Computed values

At the r2SCAN+U level, Sr(VO)2(PO4)2·4H2O [Cc] shows an energy above hull of 0.0 meV/atom and a density of 3.14 g/cm³.